Simulation summary

PBE+D3 predicts that cubic boron monoarsenide [F-43m] has a bulk modulus B of 131 GPa. Experimentally, BAs (F-43m) has a bulk modulus of 148 GPa (cubic).